First-principles data

| compound | system | method | remark | result |
|---|---|---|---|---|
| interstitial O near the interface of amorphous Al2O3 on amorphous InGaZnO4 | 1.5 Å into the amorphous InGaZnO4 from interface 2, bonded to 1 In + 2 O at charge +2, bonded to 1 Al + 1 Ga + 1 In + 1 Zn at charge -2 | TASK | one site in one model; one charge is only metastable; the glass itself may hold the carrier; not converged with the cell's size; the same calculation in HSE06 missed its lab check | transition level above valence band of amorphous InGaZnO4 (+2/+1) -0.80 eV |
| ZB GaAs | Ga_{As}-O_{As} associate, charge +1, C1 symmetry, local vibrational mode: the 2nd highest of 2 | PBEsol at r2SCAN's lattice | the ground state's spin is unsure; the cell may be too small | harmonic wavenumber (64-site cell, one k-point) 398 cm-1 |